Simulation summary

- GaN (gallium mononitride), iridium-for-gallium substitution, net spin 0 μB at charge +2 and 1 μB at charge +1: r²SCAN + one-dimensional multiphonon theory with HSE06 coupling (remark: such values missed their lab check badly, and real capture can be far faster) direct NMP hole capture cross section, 300 K, charge state +1 9.1e-18 cm²
- 4H-carborundum [P63mc], platinum-for-silicon substitution, on the hexagonal site of Si, net spin 2 μB at charge 0 and 3 μB at charge -1: HISS + one-dimensional multiphonon theory with HSE06 coupling (remark: the spin is unsure; other routes probably dominate; such values missed their lab check badly, and real capture can be far faster) electron capture cross section by direct multiphonon emission at 300 K for the defect in charge state 0 1.1e-22 cm²
- β-gallia, nitrogen interstitial defect, net spin 1 μB at charge 0 and 0 μB at charge -1, in a metastable form at charge 0: r²SCAN + one-dimensional multiphonon theory with HSE06 coupling (remark: the carrier changes its orbital on the way; such values missed their lab check badly, and real capture can be far faster) electron capture cross section by direct multiphonon emission at 300 K for the defect in charge state 0 1.2e-16 cm²
- m-hafnium dioxide, selenium-for-oxygen substitution, on the O site with 3 Hf neighbours at a mean 2.08 Å, net spin 1 μB at charge +3 and 0 μB at charge +2: DD-r²SCAN + one-dimensional multiphonon theory with HSE06 coupling (remark: it has rearranged away from the named sites; one charge is never the lowest (negative U); the host also self-traps holes; other routes probably dominate; the repulsion is overstated; such values missed their lab check badly, and real capture can be far faster) direct NMP hole capture cross section, 300 K, charge state +2 1.4e-23 cm²
- α-aluminium oxide [R-3c], antimony-for-aluminum substitution, net spin 1 μB at charge -3 and 0 μB at charge -4, in a metastable form at charge -4: HISS + one-dimensional multiphonon theory with HSE06 coupling (remark: one charge is never the lowest (negative U); an unsure charge correction; the repulsion is overstated; depends on where the coupling is taken; such values missed their lab check badly, and real capture can be far faster) electron capture cross section by direct multiphonon emission at 300 K for the defect in charge state -3 2.7e-24 cm²
- InGaZnO4 (indium gallium zinc oxide) [P2/m], hydrogen interstitial defect neighboring a vacancy on the gallium sublattice, with its cations ordered, net spin 1 μB at charge +1 and 0 μB at charge 0: HISS + one-dimensional multiphonon theory with HSE06 coupling (remark: one charge is never the lowest (negative U); from an extrapolated curve; such values missed their lab check badly, and real capture can be far faster) direct NMP hole capture cross section, 300 K, charge state 0 1.4e-15 cm²
- alpha-quartz SiO2 [P3221], P on Si's site, net spin 0 μB at charge +1 and 1 μB at charge 0: HSE06 + one-dimensional multiphonon theory (remark: one charge is never the lowest (negative U); from an extrapolated curve; other routes probably dominate; such values missed their lab check badly, and real capture can be far faster) electron capture cross section by direct multiphonon emission at 300 K for the defect in charge state +1 1.4e-19 cm², electron capture cross section by direct multiphonon emission at 150 K for the defect in charge state +1 2e-23 cm², electron capture cross section by direct multiphonon emission at 450 K for the defect in charge state +1 1.1e-17 cm², electron capture coefficient Cn at 300 K by direct multiphonon capture, initial charge state +1 2.4e-12 cm³/s, activation energy of the electron capture cross-section near 300 K, charge state +1 0.31 eV
- zinc-blende SiGe [F-43m], Hg on Si's site, an ordered alloy, net spin 2 μB at charge 0 and 1 μB at charge -1: DD-r²SCAN + one-dimensional multiphonon theory with HSE06 coupling (remark: the spin is unsure; from an extrapolated curve; other routes probably dominate; such values missed their lab check badly, and real capture can be far faster) direct NMP hole capture cross section, 300 K, charge state -1 2.7e-18 cm²
- monoclinic zirconium oxide [P21/c], ruthenium-for-zirconium substitution, net spin 2 μB at charge 0 and 1 μB at charge -1: HISS + one-dimensional multiphonon theory with HSE06 coupling (remark: such values missed their lab check badly, and real capture can be far faster) electron capture cross section by direct multiphonon emission at 300 K for the defect in charge state 0 4.5e-23 cm²
- Si (elemental silicon), cobalt substitutional, net spin 1 μB at charge 0 and 2 μB at charge -1: HSE06 + one-dimensional multiphonon theory (remark: may be a broken-symmetry spin state; from an extrapolated curve; other routes probably dominate; such values missed their lab check badly, and real capture can be far faster) electron capture cross section by direct multiphonon emission at 300 K for the defect in charge state 0 2.1e-21 cm², electron capture cross section by direct multiphonon emission at 150 K for the defect in charge state 0 1e-23 cm², electron capture cross section by direct multiphonon emission at 450 K for the defect in charge state 0 5e-20 cm², electron capture coefficient Cn at 300 K by direct multiphonon capture, initial charge state 0 4.3e-14 cm³/s, activation energy of the electron capture cross-section near 300 K, charge state 0 0.21 eV, direct NMP hole capture cross section, 300 K, charge state -1 1.6e-18 cm²
- zinc-blende InP [F-43m], Au on In's site, net spin 1 μB at charge -1 and 0 μB at charge -2: DD-r²SCAN + one-dimensional multiphonon theory with HSE06 coupling (remark: other routes probably dominate; such values missed their lab check badly, and real capture can be far faster) electron capture cross section by direct multiphonon emission at 300 K for the defect in charge state -1 5.1e-21 cm²
- β-trisilicon tetranitride, lead-for-silicon substitution, net spin 1 μB at charge -1 and 0 μB at charge -2: DD-r²SCAN + one-dimensional multiphonon theory with HSE06 coupling (remark: one charge is never the lowest (negative U); it has rearranged away from the named sites; one vibration describes it poorly; from an extrapolated curve; other routes probably dominate; such values missed their lab check badly, and real capture can be far faster) direct NMP hole capture cross section, 300 K, charge state -2 1.6e-23 cm²
- GaP (gallium monophosphide), ruthenium-for-gallium substitution, net spin 1 μB at charge 0 and 2 μB at charge -1: HSE06 + one-dimensional multiphonon theory (remark: the spin is unsure; from an extrapolated curve; other routes probably dominate; such values missed their lab check badly, and real capture can be far faster) electron capture cross section by direct multiphonon emission at 300 K for the defect in charge state 0 6.3e-23 cm², electron capture cross section by direct multiphonon emission at 450 K for the defect in charge state 0 2.8e-21 cm², electron capture coefficient Cn at 300 K by direct multiphonon capture, initial charge state 0 1.2e-15 cm³/s, activation energy of the electron capture cross-section near 300 K, charge state 0 0.24 eV
- GaAs (gallium monoarsenide), antisite arsenic on the gallium sublattice, net spin 1 μB at charge +1 and 0 μB at charge 0: HSE06 + one-dimensional multiphonon theory (remark: this level is far from its measurements; other routes probably dominate; such values missed their lab check badly, and real capture can be far faster) electron capture cross section by direct multiphonon emission at 300 K for the defect in charge state +1 2e-17 cm², electron capture cross section by direct multiphonon emission at 150 K for the defect in charge state +1 8.8e-19 cm², electron capture cross section by direct multiphonon emission at 450 K for the defect in charge state +1 1.3e-16 cm², electron capture coefficient Cn at 300 K by direct multiphonon capture, initial charge state +1 9.4e-10 cm³/s, activation energy of the electron capture cross-section near 300 K, charge state +1 0.13 eV
- Si2N2O [Cmc21], interstitial H, net spin 0 μB at charge +1 and 1 μB at charge 0: HSE06 + one-dimensional multiphonon theory (remark: a lower electronic state was found; one charge is never the lowest (negative U); the carrier changes its orbital on the way; one vibration describes it poorly; such values missed their lab check badly, and real capture can be far faster) direct NMP hole capture cross section, 300 K, charge state 0 9.7e-16 cm², direct NMP hole capture cross section, 150 K, charge state 0 1.2e-15 cm², direct NMP hole capture cross section, 450 K, charge state 0 9.2e-16 cm², direct multiphonon hole capture coefficient at 300 K for the defect in charge state 0 7.5e-09 cm³/s, Ea of the hole-capture cross-section σp(T) around 300 K (initial charge state q = 0) 0.00 eV